First-principles data

DFT-r2SCAN predicts that Al5Cu7Zr (Cm) has an a-axis lattice constant of 9.816 Å, a cell length b of 8.465 Å and a cell parameter along the c axis of 4.887 Å.
HISS predicts that the neutral Cu interstitial (Cu_i) in OsLaRa2O6 (Fm-3m) (30-atom supercell) (remark: not the ground state; doubtful) has a theoretical maximum bandgap in the neighbourhood of the Fermi energy of 2.090 eV.
PBEsol+DMFT predicts that NiTaSi (R-3m) has a largest long-lived d-shell local moment in the paramagnetic state of 0.012 μ_B, a max. instantaneous d moment of 1.024 μ_B and a quasiparticle mass enhancement of 1.043.
DFT-r2SCAN predicts that Al2Cu4Ti3(11-20) (P-3m1) (8.5 Å thick) has a work function of 4.30 eV.
PET-OMAD-S (machine-learned potential) predicts that the neutral Ag vacancy (V_Ag) (next to 3 Ag, 1 S and 2 Te) in Ag2TeS (Cmc2_1) (32-atom cell, μi = μi(pure element)) has a defect formation energy of 0.03 eV.
DFT-HSE06 predicts that Br replacing O (Br_O) (site 1 of 4) in strontium dialuminate (C2/c) (1-in-28 replacement) has a theoretical maximum bandgap in the neighbourhood of the Fermi energy of 4.445 eV and a theoretical highest occupied to lowest unoccupied eigenvalue gap of 0.000 eV. As measured, SrAl4O7 (C2/c) has an optical gap of 5.11 eV (powder, doped with 15% Dy3+, combustion synthesis, UV absorption).
HSE12 predicts that VSiC2 (P3m1) has a near-Fermi-level density of states (DOS, window half-width ≈ 0.4 eV) of 0.171 states/eV per atom.
DFT-PBEsol gives Ga2AgAu2Sc (P-3m1) a formation enthalpy of -0.48 eV/atom.
PET-OMAD-S (machine-learned potential) gives the neutral Sb vacancy (V_Sb) in Pt2La2SbP (P3m1) (24-atom cell, μi = μi(pure element)) a defect formation energy of 1.38 eV.
DFT-PBEsol predicts that a slab model of the (110) surface of AlZr3N (approx. thickness 10 Å, Zn instead of the outermost Al) has a near-Fermi-level density of states (DOS, window half-width ≈ 0.2 eV) of 0.888 states/eV per atom.
DFT-HSE06 predicts that a neutral N vacancy (next to 6 Zr) in Zr4Ti3N7 (P-1) (28-atom cell, from the pure elements) (remark: doubtful: it includes the strain energy of another functional's geometry) has a defect formation energy of 3.31 eV.
HSE03 predicts that Ag4La5(010) (C2/m) (4.0 Å thick) has a work function of 2.67 eV.